Simulation summary

InGaZnO$_{4}$ (P2/m), substitutional nitrogen on the oxygen site complexed with substitutional nitrogen on the oxygen site (NO–NO), Ga and Zn ordered in rows, charge +3, spin 1/2, on the O site with 2 Ga and 2 Zn at a mean 1.99 Å and the O site with 1 Ga and 3 In at a mean 2.15 Å, about Cs symmetry, nucleus: In with 6 O at 2.10 to 2.40 Å and 1 N at 2.35 Å, 2.35 Å from the atom with the most spin; HSE06; ¹¹⁵In nuclear quadrupole coupling constant: 160 MHz; asymmetry parameter of the electric-field-gradient (EFG) tensor: 0.65; Voronoi spin population of the atom: 0.023 electrons; local s-channel spin population (PAW-sphere projection): 0.005 electrons; net p-electron spin within the atom's projector augmented-wave sphere: 0.012 electrons; N$_{d}$↑ − N$_{d}$↓ in the atom's PAW sphere: 0.010 electrons
c-In$_{2}$O$_{3}$, oxygen interstitial complexed with an oxygen interstitial (O$_{i}$–O$_{i}$), charge +1, spin 1/2, about C1 symmetry, nucleus: In with 6 O at 2.09 to 2.23 Å, 2.2 Å from the atom with the most spin; PBEsol on HSE06 geometries; ¹¹⁵In nuclear quadrupole coupling constant: 202 MHz; Voronoi spin population of the atom: -0.002 electrons